Simulation summary

At the RPBE on rescaled r2SCAN geometries level, interstitial C paired with Mg substituting for Ru in hexagonal ruthenium (P6_3/mmc, No. 194) (periodic simulation cell of 96 sites) (remark: not checked against measurements; the interaction reaches far, so further shells and periodic images may matter; only an order of magnitude, with no vibrational entropy) shows a log₁₀ K_pair at 100 °C (dilute-limit equilibrium ratio of pair concentration to the product of isolated-solute concentrations, all per host atom) of 4.7 and a log₁₀ K_pair at 400 °C (dilute-limit equilibrium ratio of pair concentration to the product of isolated-solute concentrations, all per host atom) of 3.1.